PET-OMat-S (machine-learned potential) predicts that a Sn-for-Al substitution (site 2 of 2) in Al₂AsSb (P2, No. 3) (1 in every 12 substituted) has a substitution energy of 0.93 eV.

PBE+D3(BJ) gives a nanosheet of MoTe₄W (Pmn2₁, No. 31) (2 monolayers) a work function of 4.41 eV.

DFT-PBEsol predicts that In substituting for Cd (12-fold site) in KCd13 (Fm-3c) (1 in 26) has a substitution energy of 0.32 eV.

rSCAN predicts that Si₃Sn (P-4m2, No. 115) (remark: doubtful: the cell and its end members may not have kept one structure) has an energy of mixing from Sn and Si in the I41/amd structure of 212.0 meV/atom.